Calculated properties

r2SCAN+rVV10 run on hexagonal Ti(0001) on top of trigonal La2O2S(0001) finished: shortest distance across = 1.93 Å, interface dipole = 2.45 eV
r2SCAN+rVV10 run on Fm-3m AgCl(100) on Pnma Sb2Se3(100) finished: work of separation = 0.411 J/m², shortest distance across = 2.63 Å, interface dipole = 0.721 eV
r2SCAN+rVV10 run on cubic PbSe(111) on top of rhombohedral Bi2Te2S(0001) finished: work of separation = 0.297 J/m², shortest distance across = 3.60 Å, interface dipole = -0.135 eV
r2SCAN+rVV10 with HSE06 band edges run on face-centered cubic Au(111)/monoclinic CaGa4O7(110) (remark: this method failed a lab check: a barrier's change between two metals on one substrate) finished: electron barrier = 2.02 eV, hole barrier = 2.47 eV
r2SCAN+rVV10 run on cubic ZnTe(100) on top of monoclinic NdSe2(100) finished: work of separation = 0.802 J/m², shortest distance across = 2.70 Å, interface dipole = 0.0824 eV
r2SCAN+rVV10 run on hexagonal Hf5Ge3(10-10) on top of tetragonal InGaSb2(100) [zincblende (110)] (remark: this method failed a lab check: work of separation) finished: work of separation = 2.25 J/m²
r2SCAN+rVV10 run on rhombohedral Sb(0001) on top of trigonal MgBr2(0001), coincidence cell 2 (remark: this method failed a lab check: work of separation) finished: work of separation = 0.170 J/m²
r2SCAN+rVV10 run on rhombohedral PdCoO2(01-12) on top of hexagonal ZnO(10-10) (remark: this method failed a lab check: work of separation) finished: work of separation = 1.44 J/m²
DFT (PBEsol) run on Sc2Hf4Ta3 [P6_3/mcm] finished: net moment = 0.00 μB/atom
r2SCAN+DMFT at 600 K with a fixed double counting run on Fe5Co4Al [P4/mmm], double counting: fixed, kelvin: 600 finished: magnetic ions' share of the states at the poorer edge of the gap by DMFT, taken as 0 if there is no gap or a wide band sets it = 0.00 %
r2SCAN meta-GGA run on Hf9HgSn2 [P4/mmm], partner: MgO(001) finished: work of adhesion to MgO(001) by r2SCAN = 1.95 J/m²
r2SCAN+rVV10 run on Cmcm Hf3AlN(021) on Fm-3m CaO(100), fit 2 (remark: this method failed a lab check: work of separation) finished: work of separation = 1.29 J/m²
r2SCAN meta-GGA run on rocksalt zirconium nitride [Fm-3m] finished: shear modulus = 157 GPa, Young's modulus = 392 GPa; vs measured: shear modulus = 153 GPa (rock salt, average shear modulus), Young's modulus = 510 GPa (fcc)
r2SCAN+rVV10 run on trigonal MgO2H2(0001) on top of cubic GaN(111)A finished: work of separation = 0.778 J/m², shortest distance across = 1.89 Å, interface dipole = -2.65 eV
r2SCAN+rVV10 with HSE06 band edges run on rhombohedral SrCN2(11-20) with a cubic CdSe(110) overlayer finished: valence offset (film less substrate) = 0.537 eV, conduction offset (film less substrate) = -2.48 eV
r2SCAN+rVV10 run on C49 HfGe2(010) on top of cubic CdF2(111), coincidence cell 3 finished: shortest distance across = 1.94 Å, interface dipole = -0.756 eV
r2SCAN+rVV10 run on rhombohedral MoS2(0001) on top of tetragonal LaOF(101) finished: work of separation = 0.358 J/m², shortest distance across = 2.94 Å, interface dipole = 0.105 eV
r2SCAN+rVV10 run on monolayer MoS2 on Au(111) finished: unrelaxed work of separation = 0.640 J/m², spacing = 2.79 Å, work function of the contact = 5.25 eV, change of vacuum level on adding the sheet = -0.444 eV
r2SCAN+rVV10 run on tetragonal CrO2(100) on top of TiSi2(010) [Cmcm], coincidence cell 4 finished: work of separation = 3.29 J/m², shortest distance across = 1.79 Å, contact potential = 2.63 eV
r2SCAN+rVV10 run on V(110) on LiF(110) (rock salt structure) finished: spacing = 2.33 Å
r2SCAN+rVV10 with HSE06 band edges run on cubic CdSe(110) with a tetragonal SnO2(110) overlayer finished: valence offset (film less substrate) = -2.17 eV, conduction offset (film less substrate) = -0.711 eV
r2SCAN with HSE06 band edges run on ZnSe(001) covered by Zn (remark: this method failed a lab check: a barrier's change between two contacts on one III–V crystal; this method failed a lab check: a barrier's change between two nitrides or other such compounds on Si or Ge) finished: electron barrier = 0.636 eV, hole barrier = 1.65 eV; vs measured: Zn on ZnSe: Schottky barrier for electrons = 0.85 eV ((001) face, laterally homogeneous contact)
r2SCAN+rVV10 run on TiO2(110) [P4_2/mnm] on top of cubic CdS(110) finished: work of separation = 0.291 J/m², shortest distance across = 2.48 Å, interface dipole = -0.605 eV
r2SCAN+rVV10 with HSE06 band edges run on Cmcm Hf3AlN(010) on P31c Si3N4(10-10) (remark: this method failed a lab check: a barrier's change between two metals on one substrate) finished: electron barrier = 3.80 eV, hole barrier = 2.34 eV